Simulation summary

RPBE predicts that TiTa (Cmmm) (remark: doubtful: it includes the strain energy of another functional's geometry) has an enthalpy of formation of 0.10 eV per atom.
PBE+D3(BJ) gives a two-dimensional structure of SnPtS$_2$Se$_2$ (C2/m) (1 layer) an enthalpy of formation of -0.32 eV per atom.
optB88-vdW gives a two-dimensional structure of SbNbSe$_4$ (P2/m) (1 layer) (remark: doubtful: it includes the strain energy of another functional's geometry) an enthalpy of formation of -0.42 eV per atom.
r2SCAN gives MgGeTi2O6 (R3) an enthalpy of formation of -2.74 eV per atom.
RPBE predicts that NbSnS$_4$ (P2/m) (remark: doubtful: it includes the strain energy of another functional's geometry) has an enthalpy of formation of -0.54 eV per atom.
PET-OMat-S (machine-learned potential) gives PtSn$_4$ (Ccce) an enthalpy of formation of -0.29 eV per atom.
PET-OMat-S (machine-learned potential) gives InGa2Al3As2P4 (Cm) an enthalpy of formation of -0.44 eV per atom.
PET-MAD-S 1.6 (machine-learned potential) gives Mo$_2$N (dimolybdenum nitride) (R-3m) an enthalpy of formation of -0.39 eV per atom. Experiment gives Mo2N (phase not stated) a formation enthalpy of -19.5 kcal/mol, or -0.2819 eV/atom (298 K).
r2SCAN+D3(BJ) gives Th$_4$O$_4$SeS$_3$ (I4mm) (remark: doubtful: it includes the strain energy of another functional's geometry) an enthalpy of formation of -3.39 eV per atom.
MACE-MPA-0+D3(BJ) (machine-learned potential) gives NaGaBr$_4$ (sodium tetrabromogallate) (Cmcm) an enthalpy of formation of -1.35 eV per atom.
LDA predicts that WTiO4 (Pmma) (remark: doubtful: it includes the strain energy of another functional's geometry) has an enthalpy of formation of -2.78 eV per atom.
PBE predicts that TiPd$_2$Ag (Pmmn) has an enthalpy of formation of -0.41 eV per atom.
PBE predicts that ordered Ga$_{0.5}$Al$_{0.5}$P (R3m) has an enthalpy of formation of -0.52 eV per atom.
r2SCAN gives BaSrNb$_6$O$_{12}$ (R3m) an enthalpy of formation of -2.41 eV per atom.
r2SCAN+D3(BJ) predicts that ordered PtTe$_{0.5}$S$_{1.5}$ (P-3m1) has an enthalpy of formation of -0.47 eV per atom.
WC predicts that a two-dimensional structure of ZrSe$_3$ (zirconium triselenide) has an enthalpy of formation of -1.09 eV per atom.